crystal, space group, case, experimental value, theory, remark, result
monoclinic barium carbonate, -, under 4 GPa, "BaCO3 (aragonite type, Pnma) at ambient pressure: refractive index = 1.62 (average over the principal directions)", HSE06+BSE, -, EB of the lowest-lying direct exciton 2.211 eV; n_BSE(589 nm) 1.828
trigonal HfTi2C3, P-3m1, -, -, HSE06, -, D(E) averaged from about 0.4 eV below to about 0.4 eV above EF 0.079 states/eV per atom; VRH shear modulus G 85.05 GPa; Young's modulus E in the Hill approximation 223.9 GPa; elastic stiffness constant C11 264.6 GPa; elastic stiffness constant C12 206.8 GPa; elastic stiffness constant C13 93.37 GPa
TiAs, P-6m2, -3% biaxial strain in the (0001) plane, -, PBEsol+DMFT, -, long-time d-shell moment in the paramagnet (maximum over sites) 0.299 μ_B; maximum instantaneous local moment of a d shell 1.630 μ_B; m*/m_band 1.256
MoP, P-6m2, +3% biaxial strain in the (11-20) plane, -, PET-OMat-S (machine-learned potential), -, strain energy per atom 37.28 meV/atom; mean in-plane stress σ∥ (positive = tensile) 13.20 GPa
tetragonal Cu2AlBSe4, I-4, -, -, r²SCAN, -, volume per atom 19.2 Å3/atom
rhombohedral CoIr3Sb4Te4, R3, under biaxial strain of -1.2% in the (0001) plane, -, HSE06, without LO-TO splitting, maximum zone-center phonon frequency (no LO-TO splitting) 255 cm-1
Ba2Co2OSe2F2, I4/mmm, -, -, HSE06, doubtful, theoretical energy gap 1.61 eV
orthorhombic InAl2Ga2As5, Imm2, -, -, HSE06, -, ρ 4.737 g cm⁻³; mean nearest-neighbour distance 2.475 Å; unit-cell parameter a 4.074 Å; b lattice parameter 20.41 Å; c-axis lattice parameter 5.759 Å; average bond length from Ga to its 4 closest atoms 2.473 Å
rhombohedral Bi4Se2S, R-3m, under 4.5 GPa, -, rVV10, without LO-TO splitting, maximum zone-center phonon frequency (no LO-TO splitting) 215 cm-1
BaAl2S4, I422, -, "BaAl2S4 (cubic, Pa-3): band gap = 4.1 eV", HSE06, -, theoretical energy gap 4.90 eV
monoclinic Sc6In3PN2, C2/m, -, -, PBEsol, -, volume per atom 18.1 Å3/atom
tetragonal Bi2OS2, P4/nmm, under biaxial strain of +1.5% in the (110) plane, -, rVV10, without LO-TO splitting, maximum zone-center phonon frequency (no LO-TO splitting) 439 cm-1
trigonal HfZr4MoN6, P3m1, -, -, PBEsol, -, bulk modulus K 279 GPa
tetragonal ZrTi2InC, P4/mmm, -, -, N12, -, D(E) averaged from about 0.2 eV below to about 0.2 eV above EF 0.766 states/eV per atom
MoW5Pt2, C2/m, -, -, r²SCAN, -, volume per atom 15.7 Å3/atom
tetragonal CuRh3, I4/mmm, -, -, PBEsol, -, D(E) averaged from about 0.2 eV below to about 0.2 eV above EF 1.173 states/eV per atom; mean Fermi velocity ⟨vF⟩ 3.152 10⁵ m/s; VRH shear modulus G 119.5 GPa; Young's modulus E in the Hill approximation 311.0 GPa; elastic stiffness constant C11 368.0 GPa; elastic stiffness constant C12 213.5 GPa
orthorhombic ruthenium monosilicide, Pnma, in the unit cell of PtSi, -, r²SCAN, -, D(E) averaged from about 0.2 eV below to about 0.2 eV above EF 0.848 states/eV per atom
monoclinic Au2SiSe3, Cc, -, -, PET-OMat-S (machine-learned potential), -, VRH shear modulus G 11.38 GPa; Young's modulus E in the Hill approximation 27.16 GPa; Hill-averaged Poisson ratio 0.193; isotropic aggregate VP 2.093 km/s; polycrystalline shear wave velocity 1.291 km/s; Debye temperature from elastic wave velocities 141.8 K
Ta2Mn3Si, R-3m, -, -, OFR2, -, volume per atom 13.0 Å3/atom
MgAlGaSnAs4, I-4, -, -, N12, -, theoretical Eg^dir 0.792 eV
monoclinic LuFCl2, C2/c, under 8 GPa, -, r²SCAN, -, theoretical Eg^dir 5.462 eV
hexagonal Ti4ZnInO2, P-6m2, under biaxial strain of -2.4% in the (10-10) plane, -, PBEsol, -, D(E) averaged from about 0.2 eV below to about 0.2 eV above EF 0.638 states/eV per atom; strain energy per atom 12.78 meV/atom; mean in-plane stress σ∥ (positive = tensile) -6.612 GPa
monoclinic Cd2HgSeTe2, Cm, -, -, HSE06, -, theoretical Eg^dir 0.838 eV
cubic In7AlP8, F-43m, -, -, PBEsol, -, harmonic mean of the directional hole effective masses 0.162 m_e; VRH shear modulus G 33.53 GPa; Young's modulus E in the Hill approximation 86.57 GPa; elastic stiffness constant C11 98.23 GPa; elastic stiffness constant C12 54.47 GPa